{"compound": "LiTlPbO4", "space_group": "#74", "method": "AMSET without the carriers' screening of phonons (r²SCAN's bands fitted to HSE06's, with spin-orbit coupling)", "relative contribution of polar optical phonons to electron scattering in the pure crystal at 600 K [%]": 100, "electrical conductivity σ calculated with AMSET for 10¹⁹ cm⁻³ electron doping at 600 K [S/cm]": 33, "electron mobility at n = 10¹⁹ cm⁻³ and 600 K (AMSET) [cm²/Vs]": 21}
{"compound": "ordered Ge1.5Si0.5Te3", "space_group": "#146", "system": "temperature: 600, bands: hse06, carriers: electrons, doping: 19", "method": "AMSET without the carriers' screening of phonons (r²SCAN's bands fitted to HSE06's, with spin-orbit coupling)", "relative contribution of polar optical phonons to electron scattering in the pure crystal at 600 K [%]": 80, "polar optical phonon scattering rate of electrons in the pure crystal at 600 K [per ps]": 36.2, "Seebeck coefficient calculated with AMSET at 600 K and an electron concentration of 10¹⁹ cm⁻³ [μV K⁻¹]": -432}
{"compound": "CuSbTeSe", "space_group": "#62", "system": "temperature: 600, bands: hse06, carriers: electrons, doping: 19", "method": "AMSET without the carriers' screening of phonons (r²SCAN's bands fitted to HSE06's, with spin-orbit coupling)", "relative contribution of polar optical phonons to electron scattering in the pure crystal at 600 K [%]": 81, "polar optical phonon scattering rate of electrons in the pure crystal at 600 K [per ps]": 120.0, "Seebeck coefficient calculated with AMSET at 600 K and an electron concentration of 10¹⁹ cm⁻³ [μV K⁻¹]": -449}
{"compound": "ordered Cd0.5Zn0.5Sb2", "space_group": "#22", "system": "temperature: 600, bands: hse06, carriers: electrons, doping: 19", "method": "AMSET without the carriers' screening of phonons (r²SCAN's bands fitted to HSE06's, with spin-orbit coupling)", "relative contribution of polar optical phonons to electron scattering in the pure crystal at 600 K [%]": 86, "polar optical phonon scattering rate of electrons in the pure crystal at 600 K [per ps]": 28.5, "Seebeck coefficient calculated with AMSET at 600 K and an electron concentration of 10¹⁹ cm⁻³ [μV K⁻¹]": -195}
{"compound": "Cu3TaTe4", "space_group": "#215", "system": "temperature: 600, bands: hse06, carriers: electrons, doping: 19", "method": "AMSET without the carriers' screening of phonons (r²SCAN's bands fitted to HSE06's, with spin-orbit coupling)", "relative contribution of polar optical phonons to electron scattering in the pure crystal at 600 K [%]": 74, "polar optical phonon scattering rate of electrons in the pure crystal at 600 K [per ps]": 20.9, "electrical conductivity σ calculated with AMSET for 10¹⁹ cm⁻³ electron doping at 600 K [S/cm]": 46, "Seebeck coefficient calculated with AMSET at 600 K and an electron concentration of 10¹⁹ cm⁻³ [μV K⁻¹]": -514}
{"compound": "PdBr2", "space_group": "Pnma", "method": "AMSET without the carriers' screening of phonons (r²SCAN's bands fitted to HSE06's, with spin-orbit coupling)", "relative contribution of polar optical phonons to electron scattering in the pure crystal at 600 K [%]": 89, "thermoelectric power factor (PF) anisotropy ratio, best/worst axis, with electron doping optimised for the best axis (AMSET, T = 600 K)": 8.0, "peak n-type thermoelectric power factor S²σ at 600 K along the most favorable axis, from AMSET [μW/(cm K²)]": 28.1, "electrical conductivity σ calculated with AMSET for 10¹⁹ cm⁻³ electron doping at 600 K [S/cm]": 34, "electron mobility at n = 10¹⁹ cm⁻³ and 600 K (AMSET) [cm²/Vs]": 21}
{"compound": "Tl2InGaTe4", "space_group": "#125", "method": "AMSET without the carriers' screening of phonons (r²SCAN's bands fitted to HSE06's, with spin-orbit coupling)", "relative contribution of polar optical phonons to electron scattering in the pure crystal at 600 K [%]": 97, "thermoelectric power factor (PF) anisotropy ratio, best/worst axis, with electron doping optimised for the best axis (AMSET, T = 600 K)": 1.6, "peak n-type thermoelectric power factor S²σ at 600 K along the most favorable axis, from AMSET [μW/(cm K²)]": 24.5, "electrical conductivity σ calculated with AMSET for 10¹⁹ cm⁻³ electron doping at 600 K [S/cm]": 33, "electron mobility at n = 10¹⁹ cm⁻³ and 600 K (AMSET) [cm²/Vs]": 21}
{"compound": "marcasite-type RuAs2", "method": "AMSET without the carriers' screening of phonons (r²SCAN's bands fitted to HSE06's, with spin-orbit coupling)", "relative contribution of polar optical phonons to electron scattering in the pure crystal at 600 K [%]": 96, "thermoelectric power factor (PF) anisotropy ratio, best/worst axis, with electron doping optimised for the best axis (AMSET, T = 600 K)": 2.5, "peak n-type thermoelectric power factor S²σ at 600 K along the most favorable axis, from AMSET [μW/(cm K²)]": 37.0, "electrical conductivity σ calculated with AMSET for 10¹⁹ cm⁻³ electron doping at 600 K [S/cm]": 68, "electron mobility at n = 10¹⁹ cm⁻³ and 600 K (AMSET) [cm²/Vs]": 42}
{"compound": "Au3AsS3", "space_group": "#164", "method": "AMSET without the carriers' screening of phonons (r²SCAN's bands fitted to HSE06's, with spin-orbit coupling)", "relative contribution of polar optical phonons to electron scattering in the pure crystal at 600 K [%]": 92, "thermoelectric power factor (PF) anisotropy ratio, best/worst axis, with electron doping optimised for the best axis (AMSET, T = 600 K)": 3.1, "peak n-type thermoelectric power factor S²σ at 600 K along the most favorable axis, from AMSET [μW/(cm K²)]": 14.8, "electrical conductivity σ calculated with AMSET for 10¹⁹ cm⁻³ electron doping at 600 K [S/cm]": 107, "electron mobility at n = 10¹⁹ cm⁻³ and 600 K (AMSET) [cm²/Vs]": 67}
{"compound": "CsGaSb4", "space_group": "#62", "system": "temperature: 600, bands: hse06, carriers: electrons, doping: 19", "method": "AMSET without the carriers' screening of phonons (r²SCAN's bands fitted to HSE06's, with spin-orbit coupling)", "relative contribution of polar optical phonons to electron scattering in the pure crystal at 600 K [%]": 80, "polar optical phonon scattering rate of electrons in the pure crystal at 600 K [per ps]": 31.6, "electrical conductivity σ calculated with AMSET for 10¹⁹ cm⁻³ electron doping at 600 K [S/cm]": 219, "Seebeck coefficient calculated with AMSET at 600 K and an electron concentration of 10¹⁹ cm⁻³ [μV K⁻¹]": -257}
{"compound": "ZnTe2", "space_group": "#205", "system": "temperature: 600, bands: hse06, carriers: electrons, doping: 19", "method": "AMSET without the carriers' screening of phonons (r²SCAN's bands fitted to HSE06's, with spin-orbit coupling)", "relative contribution of polar optical phonons to electron scattering in the pure crystal at 600 K [%]": 86, "polar optical phonon scattering rate of electrons in the pure crystal at 600 K [per ps]": 82.0, "Seebeck coefficient calculated with AMSET at 600 K and an electron concentration of 10¹⁹ cm⁻³ [μV K⁻¹]": -382}
{"compound": "RhGeTe", "space_group": "#61", "method": "AMSET without the carriers' screening of phonons (r²SCAN's bands fitted to HSE06's, with spin-orbit coupling)", "relative contribution of polar optical phonons to electron scattering in the pure crystal at 600 K [%]": 96, "thermoelectric power factor (PF) anisotropy ratio, best/worst axis, with electron doping optimised for the best axis (AMSET, T = 600 K)": 4.5, "peak n-type thermoelectric power factor S²σ at 600 K along the most favorable axis, from AMSET [μW/(cm K²)]": 31.5, "electrical conductivity σ calculated with AMSET for 10¹⁹ cm⁻³ electron doping at 600 K [S/cm]": 123, "electron mobility at n = 10¹⁹ cm⁻³ and 600 K (AMSET) [cm²/Vs]": 77}